1. Sb2Te3, Sb recoil, tetradymite-type (R-3m), 6-fold Te coordination of the PKA, 140 atoms, 0 K, r2SCAN+rVV10 lattice constants, PKA direction [-0.84 1 -0.16 -0.28] in four-index hexagonal notation, 14° from the nearest PKA→neighbour bond vector, passing 0.8 Å from the Te atom 3.1 Å along its path, one run with E_PKA = 10.9 eV: r2SCAN molecular dynamics potential energy relative to the perfect crystal at 863.25 fs 3.78 eV
2. InGaAs2, recoiling In atom, CuAu-ordered zinc blende structure, bonded to 4 As, 144-atom cell at 0 K, kicked about 3° off [111], 2° from pointing at a bonded neighbour, on a line that passes 0.1 Å from the As atom 2.6 Å ahead, one trajectory after a recoil of 10.9 eV: r2SCAN molecular dynamics potential energy relative to the perfect crystal at 7.85 fs 0.68 eV, potential energy relative to the perfect crystal at 10.57 fs 1.34 eV, potential energy relative to the perfect crystal at 16.37 fs 3.46 eV, potential energy relative to the perfect crystal at 23.47 fs 5.28 eV, potential energy relative to the perfect crystal at 34.03 fs 3.20 eV, potential energy relative to the perfect crystal at 49.33 fs 2.82 eV
3. MoS2, Mo recoil, 2H stacking, CN = 6 (S), N = 150 atoms, T = 0 K, lattice from r2SCAN+rVV10, recoil tilted ~3° from [-1010], 38° from the vector to a bonded atom, impact parameter b = 1.5 Å for the S 1.9 Å downrange, E_PKA = 42.8 eV, single run: PBEsol on r2SCAN geometries (remark: not checked against measurements) excess potential energy ΔE_pot over the pristine lattice at the trajectory's highest-energy snapshot 31.76 eV
4. GaSb (space group F-43m), recoiling Ga atom, bonded to 4 Sb, 144-atom cell at 0 K, kicked along [1 1 0.17], 28° from pointing at a bonded neighbour, on a line that passes 0.5 Å from the Ga atom 4.3 Å ahead, one trajectory after a recoil of 11.9 eV: r2SCAN molecular dynamics potential energy relative to the perfect crystal at 57.33 fs 3.86 eV, potential energy relative to the perfect crystal at 89.05 fs 6.04 eV, potential energy relative to the perfect crystal at 132.29 fs 8.49 eV, potential energy relative to the perfect crystal at 199.79 fs 9.91 eV, potential energy relative to the perfect crystal at 289.79 fs 7.95 eV, potential energy relative to the perfect crystal at 439.79 fs 6.83 eV
5. GaN (space group P6_3mc, #186), N recoil, hexagonal wurtzite lattice, struck atom bound to 4 gallium atoms, cell of 192 atoms at 0 K, a single 42.8 eV recoil in the [-0.79 -0.21 1 -0.34] direction, 40° from heading straight for a bonded atom, initial line of flight missing the gallium atom 1.5 Å ahead by 1.2 Å: r2SCAN molecular dynamics potential energy relative to the perfect crystal at 25.83 fs 19.59 eV, potential energy relative to the perfect crystal at 39.42 fs 22.09 eV, potential energy relative to the perfect crystal at 58.09 fs 27.42 eV, potential energy relative to the perfect crystal at 87.38 fs 30.35 eV, potential energy relative to the perfect crystal at 129.49 fs 28.83 eV, potential energy relative to the perfect crystal at 195.67 fs 22.40 eV
6. AlSb (space group F-43m, #216), Al recoil, 9.95 eV PKA bonded to 4 Sb, 144-atom supercell, 0 K, recoil along [-1 1 0.2], 43° from the direction to a bonded neighbor, impact parameter 0.6 Å relative to the Al atom 4.3 Å ahead, single trajectory: RPBE on r2SCAN geometries (remark: not checked against measurements) excess potential energy ΔE_pot over the pristine lattice at the trajectory's highest-energy snapshot 7.20 eV
7. WS2, W recoil, 2H, bonded to 6 S, 150-atom periodic cell, 0 K, lattice optimised with r2SCAN+rVV10, four-index PKA direction [-1 0.5 0.5 0.29], 24° from the closest bond, path 1.0 Å from the S atom lying 2.2 Å ahead, ER = 20.6 eV (single run): r2SCAN molecular dynamics potential energy relative to the perfect crystal at 10.19 fs 2.88 eV, potential energy relative to the perfect crystal at 12.81 fs 4.15 eV, potential energy relative to the perfect crystal at 18.51 fs 5.98 eV, potential energy relative to the perfect crystal at 28.21 fs 7.32 eV, potential energy relative to the perfect crystal at 41.76 fs 10.55 eV, potential energy relative to the perfect crystal at 64.7 fs 12.56 eV
8. InP (space group F-43m, #216), P recoil, one simulation of a primary knock-on atom with 4 bonds to indium, 0 K cell of 144 atoms, launched with 17.2 eV roughly 3° off [-1-1-1] and 3° from head-on toward a bonded neighbor, launch line passing 0.1 Å from the indium atom 2.5 Å ahead: RPBE on r2SCAN geometries (remark: not checked against measurements; may be off, as a trajectory didn't conserve energy well) excess potential energy ΔE_pot over the pristine lattice at the trajectory's highest-energy snapshot 13.27 eV